Computed values

| formula | case | functional | remark | isotropic ⁶⁹Ga hyperfine coupling a [MHz] | axial ⁶⁹Ga hyperfine coupling b (A∥ = a + 2b) [MHz] |
|---|---|---|---|---|---|
| wurtzite gallium nitride | As-Mn pair (AsN–MnGa), charge 0, spin 2, about C3v symmetry, nucleus: Ga with 3 N at 1.93 to 1.94 Å and 1 As at 2.30 Å, 3.86 Å from the atom with the most spin, mean of 3 alike | r²SCAN on HSE06 geometries | the isotropic part lacks core polarization; in a test radical the isotropic part was over 25% off the all-electron value | 11.9 | 1.03 |